Relaxed structures from a DFT study of an SnS-type monolayer of GeSe; at -1% biaxial strain

They can include metastable forms, forms that only their symmetry keeps from distorting, and reference structures, such as a clean host or a free molecule. Many lattices were held, and may come from another functional.

A free-standing sheet (2 Ge and 2 Se atoms), relaxed in r2SCAN+rVV10:
4
Lattice="4.5696 0 0 0 3.7346 0 0 0 17" pbc="T T F"
Se 1.319 0 6.894
Ge 2.708 1.867 7.977
Ge 4.562 0 9.023
Se 1.381 1.867 10.106

A free-standing sheet (2 Ge and 2 Se atoms), relaxed in r2SCAN:
4
Lattice="4.7053 0 0 0 3.7154 0 0 0 17" pbc="T T F"
Se 1.364 0 6.901
Ge 2.766 1.858 7.98
Ge 0.014 0 9.02
Se 1.417 1.858 10.099

A free-standing sheet (2 Ge and 2 Se atoms), relaxed in PBEsol:
4
Lattice="4.0299 0 0 0 3.9039 0 0 0 17" pbc="T T F"
Se 1.116 0 6.854
Ge 2.441 1.952 7.896
Ge 3.97 0 9.104
Se 1.266 1.952 10.146

A free-standing sheet (2 Ge and 2 Se atoms), relaxed in LDA:
4
Lattice="3.9856 0 0 0 3.8735 0 0 0 17" pbc="T T F"
Se 1.094 0 6.868
Ge 2.425 1.937 7.886
Ge 3.916 0 9.114
Se 1.261 1.937 10.132
